DFT results

The reaction [C4H9O3P]* + Ru(tmm)(CO)3 → [C4H9O3P]Ru(tmm)(CO)2* + CO (Ru(tmm)(CO)3 = tricarbonyl(trimethylenemethane)ruthenium) at a full inhibitor layer of butylphosphonic acid (bound by BuPO3H2 → PC4H10O3* + H*; 2.8 per nm²), less one molecule per cell, on wurtzite-type CoO(0001) surface with a bridging OH coverage of 5.7 nm⁻² (model of the native oxide of Co) (1.40 nm² of surface per supercell) was studied in rev-vdW-DF2//r²SCAN+rVV10 (remark: not checked against measurements; an unconfirmed saddle; this method nearly closes the oxide's gap), where its apparent activation energy relative to the separated reactants equals 1.09 eV and its reaction barrier from the adsorbed state equals 1.92 eV. Within r²SCAN+rVV10, the reaction [C3H7O]* + MoO2Cl2 → Cl* + [C3H7O]MoO2Cl at a full inhibitor layer of isopropanol (bound by iPrOH → C3H7O* + ½ H2; 5.0 per nm²) on clean TiN (100) facet (1.78 nm² of surface per supercell) (remark: not checked against measurements; from a constrained structure, not a true saddle; the products lie above the transition state; the top may be a constrained point on the way into the layer) is found to have an apparent activation energy relative to the separated reactants of -0.07 eV. Within optB88-vdW//r²SCAN+rVV10, the reaction Hf(NMe2)4 → Hf(NMe2)3* + NMe2* (Hf(NMe2)4 = tetrakis(dimethylamido)hafnium) at a full inhibitor layer of aniline (bound by aniline → C6H6N* + ½ H2; 3.5 per nm²), less one molecule per cell, on W(110), with half a layer of O in threefold hollows (2×1) (1.70 nm² cell) (remark: not checked against measurements; from a constrained structure, not a true saddle) is found to have an apparent activation energy relative to the separated reactants of -0.02 eV and a reaction barrier from the adsorbed state of 1.29 eV. The reaction HfCl4 → HfCl3* + Cl* at a full inhibitor layer of butanethiol (bound by BuSH + OH* → C4H9S* + H2O; 5.5 per nm²), less one molecule per cell, on hydroxylated wurtzite ZnO(0001), with 5.6 bridging OH per nm² (1.44 nm² cell) was studied in HSE06-D3(BJ)//r²SCAN+rVV10 (remark: not checked against measurements; the polar slab has an unscreened field; the top may be a constrained point on the way into the layer; the top of the way in, as none of the reaction's own was located), where its apparent activation energy relative to the separated reactants equals 0.10 eV. The reaction HfCl4 → HfCl3* + Cl* at a full inhibitor layer of isopropanol (bound by iPrOH → C3H7O* + ½ H2; 3.4 per nm²), less one molecule per cell, on clean copper (111) surface (1.48 nm² of surface per supercell) was studied in rev-vdW-DF2//r²SCAN+rVV10 (remark: not checked against measurements; a lower path may exist), where its apparent activation energy relative to the separated reactants equals -0.34 eV, its reaction barrier from the adsorbed state equals 0.30 eV and its ΔE‡ shift of the TS level by the inhibitor (inhibited − uninhibited, best site on each) equals 0.30 eV. Within r²SCAN+rVV10, the reaction O-[C6H15Si]* + HfCl4 → O-HfCl3* + [C6H15Si]Cl at a full inhibitor layer of (tert-butyl)(dimethylamino)dimethylsilane (bound by SiMe2(tBu)(NMe2) + H* → SiC6H15* + C2H7N; 2.1 per nm²), less one molecule per cell, on amorphous SiO2 with 4.1×10¹⁴ OH/cm² (1.45 nm² of surface per supercell) (remark: not checked against measurements; one patch of a glass that a learned potential made; the slab has a lower form) is found to have an apparent activation energy relative to the separated reactants of 1.10 eV, a reaction barrier from the adsorbed state of 2.26 eV, a ΔE_rxn (separated reactants → adsorbed products) of -0.28 eV and an E(separated products) − E(separated reactants) of 0.25 eV. The reaction O-H* + HfCl4 → O-HfCl3* + HCl at a full inhibitor layer of bis(dimethylamino)dimethylsilane (bound by SiMe2(NMe2)2 + H* → SiC4H12N* + C2H7N; 1.4 per nm²), less one molecule per cell, on Cu2O(100) with 5.6 bridging OH per nm² (a model of copper's native oxide) (1.43 nm² cell) was studied in r²SCAN+rVV10 (remark: not checked against measurements; from a constrained structure, not a true saddle; the true top may be higher), where its apparent activation energy relative to the separated reactants equals -1.25 eV, its reaction barrier from the adsorbed state equals 0.66 eV and its ΔE‡ shift of the TS level by the inhibitor (inhibited − uninhibited, best site on each) equals -0.33 eV. Within HSE06-D3(BJ)//r²SCAN+rVV10, the reaction MoOCl4 → MoOCl3* + Cl* (opening one of the surface's Si-Si bonds) on H-terminated Si(100)-(2×1), one H per surface dimer atom (1.18 nm² of surface per supercell) (remark: r2SCAN+rVV10 missed its lab check on barriers; a higher saddle may lie on the way; a spin crossing wasn't calculated; an unconfirmed saddle; its electronic state is in doubt; the path was followed in a higher electronic state) is found to have an apparent activation energy relative to the separated reactants of -0.15 eV. Within r²SCAN+rVV10, the reaction F* + HfCl4 → Cl* + HfFCl3 at a full inhibitor layer of (dimethylamino)trimethylsilane (bound by SiMe3(NMe2) → SiMe3(NMe2)*; 0.9 per nm²) on non-crystalline Al2O3 with an areal fluorine density of 7.2 atoms nm⁻² (1.11 nm² of surface per supercell) (remark: not checked against measurements; from a constrained structure, not a true saddle; one patch of a glass that a learned potential made; the slab has a lower form) is found to have an apparent activation energy relative to the separated reactants of -0.78 eV, a reaction barrier from the adsorbed state of 0.65 eV and a ΔE‡ shift of the TS level by the inhibitor (inhibited − uninhibited, best site on each) of -0.04 eV. The reaction [C5H4N]H* + Hf(NMe2)4 → [C5H4N]Hf(NMe2)3* + HNMe2 (Hf(NMe2)4 = tetrakis(dimethylamido)hafnium) at a full inhibitor layer of pyridine (bound by pyridine → C5H4N* + H*; 2.0 per nm²) on OH-terminated a-MoO3 (4.1 OH/nm²) as a model for molybdenum native oxide (1.46 nm² of surface per supercell) was studied in HSE06-D3(BJ)//r²SCAN+rVV10 (remark: not checked against measurements; from a constrained structure, not a true saddle; its electronic state is in doubt; one patch of a glass that a learned potential made), where its apparent activation energy relative to the separated reactants equals -0.66 eV and its reaction barrier from the adsorbed state equals 0.38 eV. Within rev-vdW-DF2//r²SCAN+rVV10, the reaction [C8H17S]* + HfCp(NMe2)3 → NMe2* + [C8H17S]Hf(C5H5)(NMe2)2 (HfCp(NMe2)3 = (cyclopentadienyl)tris(dimethylamido)hafnium) at a full inhibitor layer of 1-octanethiol (bound by OctSH + OH* → C8H17S* + H2O; 4.2 per nm²) on amorphous HfO2 with 6.7 OH per nm² (1.19 nm² cell) (remark: not checked against measurements; from a constrained structure, not a true saddle; one patch of a glass that a learned potential made) is found to have an apparent activation energy relative to the separated reactants of 3.93 eV and a reaction barrier from the adsorbed state of 4.56 eV. Within optB88-vdW//r²SCAN+rVV10, the reaction [C8H18O3P]H* + Ru(EtCp)2 → [C8H18O3P]Ru(EtCp)* + EtCpH (Ru(EtCp)2 = bis(ethylcyclopentadienyl)ruthenium) at a full inhibitor layer of octylphosphonic acid (bound by OctPO3H2 → PC8H18O3* + ½ H2; 5.7 per nm²) on clean ruthenium (0001) surface (1.57 nm² of surface per supercell) (remark: not checked against measurements; a lower path may exist; an inhibitor lifts off the surface, over an unknown barrier; from a constrained structure, not a true saddle) is found to have an apparent activation energy relative to the separated reactants of 11.44 eV and a reaction barrier from the adsorbed state of 12.09 eV. Within r²SCAN+rVV10, the reaction Ru(EtCp)(NC4H4) → Ru(NC4H4)* + EtCp* (Ru(EtCp)(NC4H4) = (ethylcyclopentadienyl)(pyrrolyl)ruthenium) on bare Pt(111) (1.07 nm² cell) (remark: this method missed its lab check on barriers; crowded by its periodic images; its electronic state is in doubt) is found to have an apparent activation energy relative to the separated reactants of -1.40 eV and a maximum activation energy from any minimum along the reaction path of 1.04 eV. Within optB88-vdW//r²SCAN+rVV10, the reaction MoO2Cl2 → MoOCl2* + O* at a full inhibitor layer of butanethiol (bound by BuSH → C4H9S* + ½ H2; 6.5 per nm²), less one molecule per cell, on clean NiAl (110) facet (0.92 nm² of surface per supercell) (remark: not checked against measurements; from a constrained structure, not a true saddle; the inhibitors move aside, over an unknown barrier; the reference layer relaxed to a lower form; the top may be a constrained point on the way into the layer) is found to have an apparent activation energy relative to the separated reactants of -0.13 eV and a ΔE‡ shift of the TS level by the inhibitor (inhibited − uninhibited, best site on each) of 1.68 eV. The reaction MoF6 → MoF4* + F* + F* at a full inhibitor layer of pyridine (bound by pyridine → C5H4N* + ½ H2; 4.6 per nm²) on clean molybdenum (110) surface (1.54 nm² of surface per supercell) was studied in rev-vdW-DF2//r²SCAN+rVV10 (remark: not checked against measurements; the inhibitors move aside, over an unknown barrier; the top may be a constrained point on the way into the layer), where its apparent activation energy relative to the separated reactants equals -1.04 eV. The reaction Hf(NMe2)4 → Hf(NMe2)3* + NMe2* (Hf(NMe2)4 = tetrakis(dimethylamido)hafnium) at a full inhibitor layer of butanethiol (bound by BuSH → C4H9S* + H*; 3.6 per nm²) on CoSi2(111) (bare, Si-Co-Si termination) (1.10 nm² of surface per supercell) was studied in rev-vdW-DF2//r²SCAN+rVV10 (remark: not checked against measurements; a surface atom is drawn up, over an unknown barrier; from a constrained structure, not a true saddle), where its apparent activation energy relative to the separated reactants equals 4.59 eV, its reaction barrier from the adsorbed state equals 5.32 eV and its ΔE‡ shift of the TS level by the inhibitor (inhibited − uninhibited, best site on each) equals 7.18 eV.